Calculated properties

We ran optB88-vdW on LaRhSn3 intermetallic (I4mm, no. 107) and found that its electronic density of states near the Fermi level (within about 0.4 eV) is 0.362 states/eV per atom.
We ran r2SCAN on a neutral Ca vacancy (next to 7 Cu) in Ca4Cu3Al intermetallic (Pmm2, no. 25) (32-site supercell) and found that its electronic density of states near the Fermi level (within about 0.4 eV) is 0.606 states/eV per atom.
We ran r2SCAN on Ba6Ca2Ru4O17Cl (C2/m, no. 12) and found that its unit-cell parameter a is 10.38 Å, its lattice parameter b is 5.785 Å and its lattice constant c is 14.41 Å.
We ran r2SCAN on a Cd-on-Nb substitution (5-fold site) in barium niobium oxide (Ba2Nb5O9) (P4/mmm, no. 123) (on 1 of 10 sublattice sites) and found that its electronic density of states near the Fermi level (within about 0.4 eV) is 0.177 states/eV per atom.
We ran LDA on a Hg-on-Cd substitution in barium calcium cadmium antimonide (BaCaCdSb2) (Cmc21, no. 36) (on 1 of 6 sublattice sites) (remark: doubtful: it includes the strain energy of another functional's geometry) and found that its energy of substitution is 0.09 eV.
Experimentally, Ir3Si (I4/mcm) has a = 5.222, c = 7.934 Å (SeTl type). We ran r2SCAN on iridium silicide (Ir3Si) (I4/mcm, no. 140) and found that its unit-cell parameter a is 5.254 Å and its lattice constant c is 7.994 Å.
When a neutral Ti antisite on the Te site (site 6 of 7) in Zr3TiSeTe7 (P3m1, no. 156) (36-site supercell) is calculated with HSE12, the electronic density of states near the Fermi level (within about 0.4 eV) is 0.372 states/eV per atom.
When Ba4PBiO (I4mm, no. 107) is calculated with PBEsol, the E_form is -1.50 eV per atom.
We ran r²SCAN+SOC on a neutral Sb vacancy (next to 4 Al) in GaAlSb2 (R3m) (32-atom cell, from the pure elements) (remark: doubtful: it includes the strain energy of another functional's geometry) and found that its energy of formation is 3.80 eV.
We ran PET-OMat-S (machine-learned potential) on scandium manganese germanide (ScMnGe) (P4/nmm, no. 129) and found that its E_form is -0.59 eV per atom.
We ran HSE06 on a (110) slab of Ta2Nb5 intermetallic (I4/mmm, no. 139) (film 9.3 angstroms in thickness) and found that its theoretical bandgap is 0.00 eV.
When SrGaBi intermetallic (Pnma, no. 62) is calculated with HISS+SOC, the electronic density of states near the Fermi level (within about 0.4 eV) is 0.135 states/eV per atom.
When a (100) slab of Ba8La intermetallic (I4/mmm, no. 139) (film 19.0 angstroms in thickness) is calculated with r²SCAN+SOC, the work function is 2.37 eV.
We ran r²SCAN+SOC on Nb8Sn intermetallic (I4/mmm, no. 139) and found that its electronic density of states near the Fermi level (within about 0.2 eV) is 1.088 states/eV per atom.
When a Cl-on-S substitution (site 3 of 4) in Pt4S4Se3Te (Pm, no. 6) (on 1 of 8 sublattice sites) is calculated with r²SCAN+D3(BJ)-ATM, the electronic density of states near the Fermi level (within about 0.4 eV) is 0.230 states/eV per atom.
We ran HSE12 on a (100) slab of AcOBr (actinium oxybromide) (P4/nmm, no. 129) (film 6.4 angstroms in thickness) and found that its electron affinity χ is 1.47 eV.